Compound & Space group & System & Theory & Remark & Result & measured \\
\hline
Si(100)-(2×1) with one OH and one H coadsorbed on each dimer in a non-alternating arrangement along the row & - & Si atom (in a molecule with no bond to the surface; bonded to N and 3 C) of intact adsorbed SiMe3(NMe2), θ = 0.85 nm⁻² & r2SCAN ΔSCF on r2SCAN+rVV10 geometries & its lab check passed, but had no case like this & Si 2p3/2 XPS binding energy referred to the vacuum level of the surface before adsorption and calibrated to a single measured peak 105.45 eV; Si 2p3/2 binding energy shift relative to the substrate peak 1.88 eV; initial-state contribution to the Si 2p3/2 core-level shift relative to the substrate peak -0.08 eV; final-state contribution to the Si 2p3/2 core-level shift relative to the substrate peak 1.96 eV & - \\
the aqueous equilibrium [Cu(C6H5N3)(H2O)5]²⁺ ⇌ [Cu(C6H4N3)(H2O)4]⁺ + H2O + H⁺ & - & ligand, in any protonation state: benzotriazole & ωB97M-V/C-PCM//B3LYP-D4 with no outer waters and a literature proton hydration energy & the same calculation in ωB97M-V/SMD missed its lab check; a structure keeps a stray imaginary mode & pK_a at 25 °C 0.9 & - \\
a-HfO$_{2}$ with a surface OH coverage of 6.7 per nm² & - & reaction Hf(NMe2)4 → HfC8H24N4(H)* (in which the surface's O-H bond parts, with what it took from the surface in brackets; Hf(NMe2)4 = tetrakis(dimethylamido)hafnium) at a full inhibitor layer of CF3COOH (bound by CF3COOH + OH* → C2O2F3* + H2O; 4.2 per nm²), less one molecule per cell,, supercell area of 1.19 nm² & optB88-vdW//r2SCAN+rVV10 & not checked against measurements; from a constrained structure, not a true saddle; one patch of a glass that a learned potential made & apparent barrier (transition state vs. separated reactants) -1.07 eV; activation barrier relative to the adsorbed state 0.13 eV; change in transition-state energy on inhibition, inhibited minus uninhibited, most favourable site on each surface 1.21 eV & - \\
single Rh atom on suspended 1H-MoS$_{2}$ monolayer with a nearest opposite-face pair of S vacancies at 4% biaxial tension & - & - & r2SCAN+rVV10 & not checked against measurements; may not be converged; leaving the opening costs more & through-sheet diffusion barrier from where the atom lands 0.41 eV; cross-layer diffusion barrier from the global-minimum site 0.52 eV & - \\
OH-terminated amorphous Ta$_{2}$O$_{5}$ (4.7 OH/nm²) & - & reaction O-H* + AlMe2Cl → O-AlMeCl* + CH4 (first ligand exchange), surface supercell of 1.27 nm² & transition-state theory on ωB97M-V//r2SCAN+rVV10 & r2SCAN+rVV10 missed its lab check on barriers; one patch of a glass that a learned potential made; other bonds change too & log10 k (s⁻¹) for barrier crossing from the adsorbed state, 100 °C 2.7; log10 k (s⁻¹) for barrier crossing from the adsorbed state, 200 °C 4.8; log10 k (s⁻¹) for barrier crossing from the adsorbed state, 300 °C 6.1; log10 k (s⁻¹) for barrier crossing from the adsorbed state, 400 °C 7.0 & - \\
α-cristobalite SiO$_{2}$(101) surface with 2.4 OSi(CH3)3 and 2.4 OH groups per nm² & - & C atom (in C5H10O2; bonded to 2 O and C, and to C of the surface) of reacted tBuCOOH (turned into C6H13O2 (with CH3 from the slab, on Si)), θ = 0.61 nm⁻² & r2SCAN+rVV10 & one of several forms of this termination; other products may be lower & smallest bonded C–O distance 1.41 Å; length of the longest carbon–oxygen bond 1.44 Å; length of the C–C bond 1.56 Å; d(C–C) to the surface 1.52 Å; z − z(top heavy atom of the adsorbate-free surface) -0.3 Å & - \\
ZnO & P6$_{3}$mc & lithium interstitial at the I$_{1}$ intrinsic stacking fault on the (0001) plane, q = +1 & HSE06 on r2SCAN geometries & not checked against measurements & minimum segregation energy over sites in the planar fault, for the side of the polar fault on which the defect has the lower energy, negative if bound to the fault -0.278 eV & - \\
gas-phase reaction GaMe2(OiPr) + HF → GaMeF(OiPr) + CH4 & - & - & transition-state theory on CCSD(T)//PBE0-D3(BJ) & not checked against measurements; the barrier from the reactants' complex may be much higher & log10(k′/s⁻¹), with k′ the pseudo-first-order rate constant at 100 Pa co-reactant and 200 °C -2.3; log10(k′/s⁻¹), with k′ the pseudo-first-order rate constant at 100 Pa co-reactant and 300 °C -1.4; log10(k′/s⁻¹), with k′ the pseudo-first-order rate constant at 100 Pa co-reactant and 400 °C -0.8 & - \\
NiAs-type IrSn & P63/mmc & - & PBEsol & - & unit-cell edge length a 3.981 Å; lattice parameter c 5.593 Å & a = 3.988, c = 5.567 Å (NiAs type, 298 K) \\
isolated neutral Si–Ni diatomic system & - & lowest-energy state found, with respect to the isolated atoms & scalar-relativistic PBE0 & not checked against measurements & interaction energy at a separation of 1.8 Å -1.870 eV & - \\
zinc-blende GaAs & F-43m & interstitial Ni, neutral & HSE06 & - & Ni–As distance to the 3 nearest As neighbors 2.39 Å; longitudinal force constant Φ$_{L}$(Ni–As) for the 3 As atoms nearest to Ni 3.2 eV/Å²; Ni–Ga distance to the 3 nearest Ga neighbors 2.41 Å; longitudinal force constant Φ$_{L}$(Ni–Ga) for the 3 Ga atoms nearest to Ni 2.8 eV/Å² & - \\
Al(dmap)Cl2 adsorbed on Al/Ni-terminated NiAl(110) & - & dmap: 1-dimethylamino-2-propoxide & RPBE//rev-vdW-DF2 & the same calculation in rev-vdW-DF2 missed its lab check; an adsorbate has partly split & binding energy to the surface (negative if bound) -0.15 eV; formation energy (against Al(s), CH4(g), H2O(g), NH3(g), HCl(g) and H2(g)) 1.95 eV & - \\
rutile TiO$_{2}$ & P4$_{2}$/mnm & substitutional aluminum impurity at the titanium site, charge 0, spin 1/2, about C1 symmetry, nucleus: O with 3 Ti at 1.90 to 2.02 Å, 2.77 Å from the atom with the most spin, mean of 2 alike & HSE06 & - & ¹⁷O isotropic hyperfine coupling constant -4.97 MHz; ¹⁷O anisotropic hfi parameter (A∥ − a)/2 -4.08 MHz; Voronoi spin population of the atom 0.022 electrons; spin-up minus spin-down s occupation in the atom's PAW sphere 0.001 electrons; integrated p spin density inside the atomic PAW sphere 0.020 electrons & - \\
tetragonal (P42/nmc) ZrO2 with Sn on 6.25% of the cation sites & - & stress-free, one quasi-random Zr30Sn2O64 cell & LDA & not checked against measurements & direction-averaged optical permittivity 5.56 & - \\
interstitial Li atom in OSG (SiCOH) with two methyl groups per three Si atoms & - & charge: +1, configurational average over supercells & r2SCAN+rVV10 on r2SCAN geometries & not checked against measurements; the glass is a bond-switching model & migration barrier over 10 Å from the lowest-energy site 0.84 eV & - \\
wurtzite-structure GaN with 8.33% of its cation sites occupied by Lu & - & unstressed, disorder represented by a single Ga$_{44}$Lu$_{4}$N$_{48}$ quasirandom cell & r2SCAN+rVV10 & - & effective coordination number around Ga 4.0; mean bond length of gallium atoms 1.951 Å; effective coordination number around Lu 4.0; mean bond length of lutetium atoms 2.144 Å; effective coordination number around N 3.9; mean bond length of nitrogen atoms 1.959 Å & - \\
m-phase ZrO$_{2}$ (P21/c), uncompensated V_O site fraction 3.12% & - & pseudomorphic to the polar phase's (001) plane biaxially strained by +2%, adopting its own minimum-energy orientation, Zr$_{32}$O$_{62}$ cell & PBEsol & not checked against measurements & average clamped static dielectric constant 21.0; static permittivity normal to the film at fixed strain, with its long axis in the film's plane and its twofold axis in the film's plane 24.0; direction-averaged optical permittivity 6.12; lowest principal static κ at fixed strain 17.5; intermediate principal static dielectric constant (strain-clamped) 21.6; highest principal static k value at fixed strain 24.0 & - \\
decomposition of chemisorbed or physisorbed Rh(C$_{2}$H$_{5}$)F$_{3}$ to surface-bound Rh(C$_{2}$H$_{5}$)F$_{2}$ and F on Al/Rh-terminated RhAl(110) & - & - & r2SCAN+rVV10//rev-vdW-DF2 & this method puts whole depositions too far uphill & reaction energy with each species adsorbed separately -0.11 eV & - \\
LaNi2Si & R-3m & r2SCAN structure & LAK & - & Sharvin conductance per unit area through the (0001) plane 0.366 ×10¹⁵ S/m²; Sharvin conductance per unit area through the (10$\bar{1}$0) plane 0.733 ×10¹⁵ S/m²; Sharvin conductance per unit area through the (11$\bar{2}$0) plane 0.718 ×10¹⁵ S/m²; Sharvin conductance per unit area through the (10$\bar{1}$1) plane 0.732 ×10¹⁵ S/m² & - \\
previously adsorbate-free (110) face of rutile-structure SnO$_{2}$ loaded with 7.0 HCl per square nanometer & - & reaction HCl(g) → HCl(surface, split or whole), cell area 1.29 nm² & RPBE//r2SCAN+rVV10 & not checked against measurements; a rebuilt layer, which a real surface needn't reach; sensitive to the slab's thickness & mean ΔE$_{rxn}$ from zero up to this coverage -0.81 eV; average reaction energy from 4.7 per nm² to this coverage -0.08 eV & - \\
HCl on an initially clean (110) surface of RuAl & - & not dissociated, surface concentration 1.00E14 cm-2 & r2SCAN+rVV10 & at best metastable, as a reacted form is lower in r2SCAN+rVV10 & surface deformation energy 0.04 eV; adsorbate deformation energy 0.00 eV; adsorbate-surface interaction energy relative to the deformed fragments -0.53 eV; dispersion component of the adsorption energy from the nonlocal correlation functional -0.16 eV; ΔZPVE upon adsorption 0.04 eV; highest harmonic wavenumber of the adsorbate 2821 cm-1 & - \\
corundum (Al$_{2}$O$_{3}$) & - & tungsten in an interstitial position, most stable geometry for each charge state & HSE06 & the supercell may bias an open shell's anisotropy; not checked against measurements & CTL (+2/+1) referenced to the valence band edge, cell volume changed hydrostatically by -1.5% 5.411 eV; CTL (+2/+1) referenced to the valence band edge, cell volume changed hydrostatically by +1.5% 5.471 eV; Fermi level above E$_{V}$ at which the stable charge state changes between +2 and +1, with -2% biaxial strain in the (001) plane 5.346 eV; Fermi level above E$_{V}$ at which the stable charge state changes between +2 and +1, with +2% biaxial strain in the (001) plane 5.276 eV; CTL (+2/+1) from the valence band edge at -1% strain, [100] uniaxial loading, most favourable orientation 5.415 eV; CTL (+2/+1) from the valence band edge at +1% strain, [100] uniaxial loading, most favourable orientation 5.394 eV & - \\
isolated neutral Sc–Ir diatomic system & - & lowest-energy state found, with respect to the isolated atoms & scalar-relativistic Hartree-Fock & not checked against measurements & interaction energy at a separation of 0.7 Å 675.1 eV; interaction energy at a separation of 0.8 Å 389.7 eV; interaction energy at a separation of 0.9 Å 230.4 eV & - \\
amorphous Ga-Zn oxide (Ga:Zn = 1:2) & - & O atom (bonded to 2 Ga and 1 Zn; 3.17 Å from the defect) at interstitial H (charge +1; as a hydroxyl; nearest metals Zn at 2.3 Å, Zn at 2.4 Å, Ga at 2.5 Å, Zn at 2.5 Å and Zn at 2.6 Å) & r2SCAN & such values missed their lab check; a learned potential made the glass & nuclear quadrupole coupling constant C_Q of ¹⁷O 5.71 MHz; η (EFG) 0.23 & - \\
gas-phase dissociative electron attachment e⁻ + AsH2(OEt) → AsH(OEt) + H⁻ & - & - & CCSD(T)//ωB97X-D3(BJ) & not checked against measurements & thermodynamic threshold energy at 0 K 2.27 eV & - \\
reaction AlH(hfac)* → Al(hfac)* + H* on Al-terminated θ-CuAl2(001) & - & hfac: hexafluoroacetylacetonate & harmonic transition-state theory on optB88-vdW//rev-vdW-DF2 & the same calculation in rev-vdW-DF2 missed its lab check on barriers; the saddle has no imaginary mode on a rigid slab & 200 °C forward rate constant, log10(k/s⁻¹) 2.3; 300 °C forward rate constant, log10(k/s⁻¹) 4.2; 400 °C forward rate constant, log10(k/s⁻¹) 5.5; log10 k$_{b}$ (s⁻¹ per site, unit coverages) at 300 °C 10.3 & - \\
isolated neutral Ca–Tl diatomic system & - & lowest-energy state found, with respect to the isolated atoms & scalar-relativistic Hartree-Fock & not checked against measurements; lacks spin-orbit coupling, which matters here & interaction energy at a separation of 1 Å 187.0 eV; interaction energy at a separation of 1.1 Å 126.5 eV; interaction energy at a separation of 1.2 Å 87.29 eV; interaction energy at a separation of 1.3 Å 60.99 eV; interaction energy at a separation of 1.4 Å 43.11 eV; interaction energy at a separation of 1.5 Å 30.75 eV & - \\
reaction SiH2I2* → SiH2I* + I* on Si-terminated ZrSi2(021) (axes c < a < b) & - & - & harmonic transition-state theory on optB88-vdW//rev-vdW-DF2 & the same calculation in rev-vdW-DF2 missed its lab check on barriers & 200 °C forward rate constant, log10(k/s⁻¹) 11.7; 300 °C forward rate constant, log10(k/s⁻¹) 11.8; 400 °C forward rate constant, log10(k/s⁻¹) 11.8; log10 k$_{b}$ (s⁻¹ per site, unit coverages) at 300 °C -2.8; common logarithm of the reaction probability per molecule striking the surface from the gas at 300 °C 0.0 & - \\
electron-impact fragmentation of GaH$_{3}$(OH$_{2}$) gas into the cation GaH$_{2}$(OH$_{2}$)⁺ and the atomic anion H⁻ & - & - & r2SCAN-D4//ωB97X-D3(BJ) & not checked against measurements & thermodynamic threshold energy at 0 K 8.63 eV & - \\
the reaction CH2C* + O* → CHC* + OH* on Mo(111) & - & - & rev-vdW-DF2 & not checked against measurements & reaction energy with each species adsorbed separately -0.05 eV & - \\
the gas-phase reaction SeMe2 + NH3 → SeMe(NH2) + CH4 & - & - & r2SCAN-D4//PBE0-D3(BJ) & not checked against measurements & ΔH_298K for the reaction 27.3 kJ mol⁻¹ & - \\
4H-SiC(0001):H (one Si–H bond per topmost Si) & - & reaction Si-H* + SiMe3(NMe2) → Si-NMe2* + SiHMe3 (SiMe3(NMe2) = (dimethylamino)trimethylsilane), cell footprint 0.98 nm², gas pressure set to 10 Pa & transition-state theory on rev-vdW-DF2//r2SCAN+rVV10 & this method missed its lab check on sticking probabilities; on the hexagonally stacked one of this polytype's two terraces; with estimated vibrations & log10 of the site-normalised net rate (s⁻¹) at 150 °C, parallel reactions not considered -39.2; log10 of the site-normalised net rate (s⁻¹) at 250 °C, parallel reactions not considered -32.2; log10 of the site-normalised net rate (s⁻¹) at 350 °C, parallel reactions not considered -27.4; log10 of the site-normalised net rate (s⁻¹) at 450 °C, parallel reactions not considered -24.0 & - \\